## Zr2HfSiO8 (Pmm2, #25), on the lattice of HfZr2TiO8
DFT-PBEsol results
mean distance to the closest neighbouring atom: 2.004 angstrom
⟨d⟩ from the Si site to its 4 NNs: 1.943 angstrom

## ordered SnS0.25Se0.25Te1.5 (P3m1, #156), on the lattice of Mo4SSeTe6
rev-vdW-DF2 results
mean distance to the closest neighbouring atom: 2.935 angstrom
⟨d⟩ from the Sn site to its 6 NNs: 2.979 angstrom

## Ga2ScPO7 (Cm, #8), +1.5% uniaxial strain along [010], other dimensions held
DFT (LDA) results
mean distance to the closest neighbouring atom: 1.714 angstrom
d_min(P–first shell): 1.522 angstrom
longest P–X distance (X = first-shell neighbor): 1.564 angstrom

## W2C (P-31m, #162), +3% biaxial strain in the (0001) plane, other dimensions held
DFT (r2SCAN) results
mean distance to the closest neighbouring atom: 2.146 angstrom
d_min(W–first shell): 2.142 angstrom
longest W–X distance (X = first-shell neighbor): 2.161 angstrom